Computed values

Task: estimate the r2SCAN+D3(BJ) result for a neutral H interstitial in trigonal Se (P3221) (27-atom cell, from the pure elements).
Answer: defect formation enthalpy ΔHf 1.1 eV

Q: What does MACE-MPA-0+D3(BJ) (machine-learned potential) give for a Hg substitutional on Ga (Hg_{Ga}) in Ga1 In1 O3 (R32) (substitution level 1/8)?
A: The energy of substitution is 4.7 eV.